Computed values

Within PBEsol on HSE06 geometries, the complex formed by a substitutional Sc impurity at the Hf site and a substitutional Si impurity at the Hf site (Sc_Hf–Si_Hf) in ferroelectric orthorhombic hafnium dioxide (charge 0, spin 1/2, about C1 symmetry, nucleus: Hf with 7 O at 2.01 to 2.65 Å, 2.65 Å from the atom with the most spin, mean of 2 alike) (remark: a lower, rearranged state exists; the electron may be partly the host's own) is found to have a net spin on the atom (in its Voronoi cell) of -0.002 electrons.
The complex formed by a substitutional Zn dopant and Ni in an interstitial position (Zn_Si–Ni_i) in silicon (Si) (charge 0, spin 1, about C3v symmetry, nucleus: Si with 4 Si at 2.36 Å, 5.99 Å from the atom with the most spin, mean of 6 alike) was studied in r²SCAN on HSE06 geometries (remark: the ground state is unsure), where its net spin on the atom (in its Voronoi cell) equals 0.024 electrons.
A substitutional Cr impurity at the Si site (Cr_Si) in 3C-silicon carbide (space group No. 216) (3C polytype, charge 0, spin 1, about Td symmetry, nucleus: Si with 4 C at 1.88 to 1.89 Å, 3.09 Å from the atom with the most spin, mean of 12 alike) was studied in HSE, where its net spin on the atom (in its Voronoi cell) equals 0.008 electrons, its net s spin on the atom (in its PAW sphere) equals 0.003 electrons, its net p spin on the atom (in its PAW sphere) equals 0.005 electrons and its net d spin on the atom (in its PAW sphere) equals -0.001 electrons.
Within r²SCAN on HSE06 geometries, the complex formed by a substitutional Nb impurity at the Zr site and a substitutional Sc impurity at the Zr site (Nb_Zr–Sc_Zr) in monoclinic zirconium oxide (charge +1, spin 1/2, about C1 symmetry, nucleus: Nb with 7 O at 1.87 to 2.32 Å, part of the defect, 4.27 Å from the atom with the most spin) (remark: a lower, rearranged state exists) is found to have a net spin on the atom (in its Voronoi cell) of -0.001 electrons.
Within DD-PBE0 on HSE06 geometries, a substitutional Zn impurity at the Sn site (Zn_Sn) in rutile stannic oxide (charge +1, spin 3/2, about Cs symmetry, nucleus: Sn with 6 O at 2.00 to 2.16 Å, 2.16 Å from the atom with the most spin, mean of 2 alike) (remark: a lower, rearranged state exists) is found to have a net spin on the atom (in its Voronoi cell) of -0.006 electrons.
The complex formed by a substitutional Ti impurity at the Hf site and a substitutional Y impurity at the Hf site (Ti_Hf–Y_Hf) in HZO (HfZrO4) (space group No. 7) (polar orthorhombic phase, Hf and Zr in alternate (001) planes, charge 0, spin 1/2, about C1 symmetry, nucleus: Zr with 7 O at 2.03 to 2.29 Å, 2.27 Å from the atom with the most spin) was studied in HSE (remark: a lower, rearranged state exists), where its net spin on the atom (in its Voronoi cell) equals -0.005 electrons, its net s spin on the atom (in its PAW sphere) equals -0.001 electrons and its net d spin on the atom (in its PAW sphere) equals -0.004 electrons.